near-interface C dangling bond with three Si neighbours in SiO2 on the polar 4H-SiC surfaces, 0.8 Å into the 4H-SiC from interface 2, the C face, (000-1), of 4H-SiC against SiO2, total charge 0, reaction: C-H + H′2 → C-H′ + HH′; HSE (remark: one path at one site in one model; this method missed its lab check); E_a (forward): 3.42 eV; E_a,rev: 3.42 eV; ΔE = E_final − E_initial: 0.00 eV